{"formula": "bare copper(111)", "case": "reaction [C4H9S]* + HfI4 → I* + [C4H9S]HfI3 at a full inhibitor layer of butanethiol (bound by BuSH → C4H9S* + ½ H2; 6.1 per nm²), less one molecule per cell,, 1.48 nm² periodic slab, gas held at 10 Pa", "xc": "transition-state theory on r2SCAN+rVV10", "remark": "not checked against measurements; from a constrained structure, not a true saddle; the separated products may be too high; with estimated vibrations", "log10 of the net rate per site in s⁻¹, ignoring competing reactions (150 °C)": -10.2, "log10 of the net rate per site in s⁻¹, ignoring competing reactions (250 °C)": -8.3, "log10 of the net rate per site in s⁻¹, ignoring competing reactions (350 °C)": -7.0}
{"formula": "bare tungsten(110)", "case": "reaction [C2H5S]* + HfCp(NMe2)3 → NMe2* + [C2H5S]Hf(C5H5)(NMe2)2 (HfCp(NMe2)3 = (cyclopentadienyl)tris(dimethylamido)hafnium) at a full inhibitor layer of ethanethiol (bound by EtSH → C2H5S* + ½ H2; 6.1 per nm²), 1.48 nm² periodic slab, gas held at 10 Pa", "xc": "transition-state theory on rev-vdW-DF2//r2SCAN+rVV10", "remark": "not checked against measurements; from a constrained structure, not a true saddle; the final products' energy is unknown; with estimated vibrations", "log10 of the net rate per site in s⁻¹, ignoring competing reactions (150 °C)": -79.4, "log10 of the net rate per site in s⁻¹, ignoring competing reactions (250 °C)": -65.6, "log10 of the net rate per site in s⁻¹, ignoring competing reactions (350 °C)": -56.2}
{"formula": "amorphous Si3N4 with 4.3 NH2 and 4.3 NH per nm²", "case": "reaction W(CO)6 → WC6O6* (in which the surface's Si-N bond parts), 1.16 nm² cell, gas at 10 Pa", "xc": "transition-state theory on HSE06-D3(BJ)//r2SCAN+rVV10", "remark": "r2SCAN+rVV10 missed its lab check on sticking probabilities; its edge-sharing tetrahedra may be unusually reactive; one patch of a glass that a learned potential made; the product can fall back, so it assumes a further step that takes 1 s; the slab has a lower form", "log10 of the net rate per site in s⁻¹, ignoring competing reactions (150 °C)": -8.3, "log10 of the net rate per site in s⁻¹, ignoring competing reactions (250 °C)": -7.0, "log10 of the net rate per site in s⁻¹, ignoring competing reactions (350 °C)": -6.2, "log10 of the net rate per site in s⁻¹, ignoring competing reactions (450 °C)": -6.7}
{"formula": "bare ruthenium(0001)", "case": "reaction HfCp(OMe)3 → Hf(C5H5)(OMe)2* + OMe* (HfCp(OMe)3 = (cyclopentadienyl)trimethoxohafnium) at a full inhibitor layer of (dimethylamino)trimethylsilane (bound by SiMe3(NMe2) → SiC5H14N* + ½ H2; 1.9 per nm²), 1.57 nm² periodic slab, gas held at 10 Pa", "xc": "transition-state theory on optB88-vdW//r2SCAN+rVV10", "remark": "not checked against measurements; from a constrained structure, not a true saddle; the inhibitors move aside, over an unknown barrier; the product can fall back, so it assumes a further step that takes 1 s; with estimated vibrations", "log10 of the net rate per site in s⁻¹, ignoring competing reactions (150 °C)": -14.9, "log10 of the net rate per site in s⁻¹, ignoring competing reactions (250 °C)": -15.8, "log10 of the net rate per site in s⁻¹, ignoring competing reactions (350 °C)": -16.4}
{"formula": "amorphous SiO2 with 4.1 OH/nm²", "case": "reaction O-[C3H9Si]* + MoO2Cl2 → O-MoOCl2(O[C3H9Si])* at a full inhibitor layer of hexamethyldisilazane (bound by SiMe3(NHSiMe3) + H* → SiC3H9* + SiC3H11N; 2.8 per nm²), 1.45 nm² periodic slab, gas held at 10 Pa", "xc": "transition-state theory on rev-vdW-DF2//r2SCAN+rVV10", "remark": "not checked against measurements; one patch of a glass that a learned potential made; the product can fall back, so it assumes a further step that takes 1 s; the slab has a lower form; with estimated vibrations", "log10 of the net rate per site in s⁻¹, ignoring competing reactions (250 °C)": -12.8, "log10 of the net rate per site in s⁻¹, ignoring competing reactions (400 °C)": -12.5, "log10 of the net rate per site in s⁻¹, ignoring competing reactions (550 °C)": -12.8}
{"formula": "pristine (100) surface of TiN", "case": "reaction [C4H9S]* + WF6 → F* + [C4H9S]WF5 at a full inhibitor layer of butanethiol (bound by BuSH → C4H9S* + ½ H2; 5.6 per nm²), less one molecule per cell,, 1.78 nm² periodic slab, gas held at 10 Pa", "xc": "transition-state theory on rev-vdW-DF2//r2SCAN+rVV10", "remark": "not checked against measurements; an unconfirmed saddle; other bonds change too; the reference layer relaxed to a lower form; with estimated vibrations", "log10 of the net rate per site in s⁻¹, ignoring competing reactions (250 °C)": -4.3, "log10 of the net rate per site in s⁻¹, ignoring competing reactions (400 °C)": -3.5, "log10 of the net rate per site in s⁻¹, ignoring competing reactions (550 °C)": -3.0}
{"formula": "amorphous HfO2 with 6.7 OH/nm²", "case": "reaction O-H* + HfCp2Me2 → O-Hf(C5H5)Me2* + CpH (HfCp2Me2 = bis(cyclopentadienyl)dimethylhafnium) at a full inhibitor layer of trimethoxy(propyl)silane (bound by Si(nPr)(OMe)3 + H* → SiC5H13O2* + CH4O; 2.5 per nm²), 1.19 nm² periodic slab, gas held at 10 Pa", "xc": "transition-state theory on r2SCAN+rVV10", "remark": "not checked against measurements; from a constrained structure, not a true saddle; one patch of a glass that a learned potential made; other bonds change too; the final products' energy is unknown; with estimated vibrations", "log10 of the net rate per site in s⁻¹, ignoring competing reactions (150 °C)": -41.1, "log10 of the net rate per site in s⁻¹, ignoring competing reactions (250 °C)": -33.8, "log10 of the net rate per site in s⁻¹, ignoring competing reactions (350 °C)": -28.8}
{"formula": "amorphous Al2O3 with 7.2 OH/nm²", "case": "reaction O-H* + IiPr → O* and (IiPr·H)* (IiPr = 1,3-diisopropylimidazol-2-ylidene), 2.22 nm² periodic slab, gas held at 10 Pa", "xc": "transition-state theory on rev-vdW-DF2//r2SCAN+rVV10", "remark": "this method missed its lab check on sticking probabilities; no saddle was found; one patch of a glass that a learned potential made; the path is probably at a poor site; the product can fall back, so it assumes a further step that takes 1 s; the slab has a lower form", "log10 of the net rate per site in s⁻¹, ignoring competing reactions (150 °C)": -2.1, "log10 of the net rate per site in s⁻¹, ignoring competing reactions (250 °C)": -1.6, "log10 of the net rate per site in s⁻¹, ignoring competing reactions (350 °C)": -1.5, "log10 of the net rate per site in s⁻¹, ignoring competing reactions (450 °C)": -3.0}
{"formula": "amorphous TiO2 with 4.1 OH/nm²", "case": "reaction O-H* + Ru(EtCp)(NC4H4) → O-Ru(NC4H4)* + EtCpH (Ru(EtCp)(NC4H4) = (ethylcyclopentadienyl)(pyrrolyl)ruthenium), 1.46 nm² periodic slab, gas held at 10 Pa", "xc": "transition-state theory on HSE06-D3(BJ)//r2SCAN+rVV10", "remark": "r2SCAN+rVV10 missed its lab check on sticking probabilities; one patch of a glass that a learned potential made; other bonds change too; the product can fall back, so it assumes a further step that takes 1 s; the saddle may be that of another motion; with estimated vibrations", "log10 of the net rate per site in s⁻¹, ignoring competing reactions (150 °C)": -22.7, "log10 of the net rate per site in s⁻¹, ignoring competing reactions (250 °C)": -18.3, "log10 of the net rate per site in s⁻¹, ignoring competing reactions (350 °C)": -15.9, "log10 of the net rate per site in s⁻¹, ignoring competing reactions (450 °C)": -15.6}
{"formula": "amorphous WO3 with 4.1 OH/nm² (model of the native oxide on W)", "case": "reaction O-H* + HfCp(NMe2)3 → O-Hf(C5H5)(NMe2)2* + HNMe2 (HfCp(NMe2)3 = (cyclopentadienyl)tris(dimethylamido)hafnium), 1.46 nm² periodic slab, gas held at 10 Pa", "xc": "transition-state theory on rev-vdW-DF2//r2SCAN+rVV10", "remark": "this method missed its lab check on sticking probabilities; an upper limit; no saddle was found; one patch of a glass that a learned potential made", "log10 of the net rate per site in s⁻¹, ignoring competing reactions (150 °C)": 4.1, "log10 of the net rate per site in s⁻¹, ignoring competing reactions (250 °C)": 4.1, "log10 of the net rate per site in s⁻¹, ignoring competing reactions (350 °C)": 4.0, "log10 of the net rate per site in s⁻¹, ignoring competing reactions (450 °C)": 4.0}
{"formula": "hydroxylated (-111) surface of monoclinic ZrO2, with 4.5 bridging OH groups per nm²", "case": "reaction [C2H3O2]* + Zr(NMe2)4 → NMe2* + [C2H3O2]Zr(NMe2)3* (Zr(NMe2)4 = tetrakis(dimethylamido)zirconium) at a full inhibitor layer of acetic acid (bound by AcOH + OH* → C2H3O2* + H2O; 4.5 per nm²), less one molecule per cell,, 1.33 nm² periodic slab, gas held at 10 Pa", "xc": "transition-state theory on rev-vdW-DF2//r2SCAN+rVV10", "remark": "not checked against measurements; from a constrained structure, not a true saddle; in the adsorbed product the ligand only bridges to the surface; the constraint may raise the top; the product can fall back, so it assumes a further step that takes 1 s; with estimated vibrations", "log10 of the net rate per site in s⁻¹, ignoring competing reactions (150 °C)": -18.7, "log10 of the net rate per site in s⁻¹, ignoring competing reactions (250 °C)": -19.2, "log10 of the net rate per site in s⁻¹, ignoring competing reactions (350 °C)": -19.5}
{"formula": "bare Mo(110)", "case": "reaction AlEt3 → AlEt2* + Et* (AlEt3 = triethylaluminium) at a full inhibitor layer of butanethiol (bound by BuSH → C4H9S* + ½ H2; 5.9 per nm²), 1.54 nm² cell, gas at 10 Pa", "xc": "transition-state theory on r2SCAN+rVV10", "remark": "not checked against measurements; a higher saddle may lie on the way; an unconfirmed saddle; the inhibitors move aside, over an unknown barrier; the product can fall back, so it assumes a further step that takes 1 s; with estimated vibrations", "log10 of the net rate per site in s⁻¹, ignoring competing reactions (150 °C)": -37.5, "log10 of the net rate per site in s⁻¹, ignoring competing reactions (250 °C)": -33.3, "log10 of the net rate per site in s⁻¹, ignoring competing reactions (350 °C)": -30.4}